DFT results

[PBEsol] Ti2WRe (Fm-3m): K_0 = 223 GPa
[r2SCAN] GaP (Cm): K_0 = 75 GPa; vs experiment: GaP (cubic, F-43m): bulk modulus = 89 GPa
[r2SCAN] Cu2BeSiSe4 (Pc): K_0 = 75 GPa
[r2SCAN+rVV10] palladium dioxide (Pa-3): K_0 = 251 GPa
[r2SCAN+D4] titanium monoselenide (P-6m2): K_0 = 126 GPa
[r2SCAN] Nb₂CaNaO₆ (Pmn2₁): K_0 = 162 GPa
[PBEsol] BiMg₃Sm (P4/nmm): K_0 = 47 GPa
[r2SCAN] garnet-type La₃Sc₂Ga₃O₁₂: K_0 = 152 GPa
[r2SCAN+U] TiZr₂O₃ (P-62m): K_0 = 212 GPa
[r2SCAN] Ti2B2N (R-3m): K_0 = 270 GPa
[r2SCAN] Zn₂HgSe₃ (Cmc2₁): K_0 = 60 GPa
[PBEsol] Y₃N₂S (P-3m1): K_0 = 140 GPa
[r2SCAN] Zr4Pt2N (Fd-3m): K_0 = 183 GPa
[r2SCAN+U] MgTiB₂O₆ (R-3): K_0 = 158 GPa
[r2SCAN+rVV10] hexagonal antiperovskite BiBa₃N: K_0 = 29 GPa
[r2SCAN] RbNa2PO4 (Pmn21): K_0 = 49 GPa
[r2SCAN] WTiC₂ (R-3m): K_0 = 324 GPa
[r2SCAN] BiSnPtIrHf₂ (Pmm2): K_0 = 150 GPa
[r2SCAN+U] AlCrV2O8 (P-1): K_0 = 169 GPa
[r2SCAN+rVV10] Ga₂HgSiAs₄ (I-4): K_0 = 72 GPa
[r2SCAN] BiBa₃N₄ (Immm): K_0 = 33 GPa
[r2SCAN] BeZr₄B₇ (Cmm2): K_0 = 226 GPa
[r2SCAN] KNaLiAs (P21/m): K_0 = 13 GPa
[r2SCAN] Ni₂CoHf₂MgSb₃ (P3m1): K_0 = 124 GPa
[r2SCAN+rVV10] ordered Cs₂CdGe₀.₅Si₀.₅Te₄ (Pca2₁): K_0 = 18 GPa
[r2SCAN] Ba5Nb2O9 (I4/mmm): K_0 = 114 GPa
[r2SCAN+U] Ti2O2Te (I4/mmm): K_0 = 96 GPa
[r2SCAN] Be₅Pd (F-43m): K_0 = 152 GPa
[r2SCAN] zinc germanium nitride (Pmc2₁): K_0 = 187 GPa
[r2SCAN] CuSc₂Li (F-43m): K_0 = 55 GPa
[r2SCAN] rutile-type silica: K_0 = 310 GPa; vs experiment: bulk modulus = 300 GPa (stishovite (rutile), piston displacement)
[r2SCAN+U] W₃ZrO₈ (P3m1): K_0 = 207 GPa